We ran B2GP-PLYP-D3(BJ)//ωB97X-D3(BJ) on the GeH<sub>2</sub> + F⁺ + 2e⁻ channel in the electron ionization of gas-phase GeH<sub>2</sub>F (remark: not checked against measurements) and found that its thermochemical threshold E<sub>th</sub>(0 K) is 21.61 eV.
We ran rev-vdW-DF2 on the reaction TaBr5(g) + 13/4 SiHCl3(g) + 13/4 H2(g) → TaSi2(s) + 5/4 SiBr4(g) + 39/4 HCl(g) (remark: this method missed its lab check, putting depositions too far uphill) and found that its electronic energy change of the reaction, ΔE is 6.25 eV, its Gibbs free energy of reaction at 200 °C and 1 bar partial pressure of each gas is 3.98 eV, its Gibbs free energy of reaction at 300 °C and 1 bar partial pressure of each gas is 3.52 eV and its Gibbs free energy of reaction at 400 °C and 1 bar partial pressure of each gas is 3.07 eV.
When atomic H/Ru(10-10), clean surface (adsorbate loading of 1.09 per nm²) is calculated with r2SCAN+rVV10 (remark: this method missed its lab check), the binding energy to the surface (negative if bound) is -2.98 eV and the adsorption energy relative to ½ H<sub>2</sub> is -0.64 eV.
We ran ωB97M-V//ωB97X-D3(BJ) on gaseous SbClBr2 (name: dibromochloroantimony) and found that its antimony 5p content of the orbital containing the added electron in the relaxed negative ion is 74 %, its bromine 4p content of the orbital containing the added electron in the relaxed negative ion is 17 %, its chlorine 3p content of the orbital containing the added electron in the relaxed negative ion is 7 % and its RMS orbital radius of the additional electron in the relaxed negative ion is 2.0 angstrom.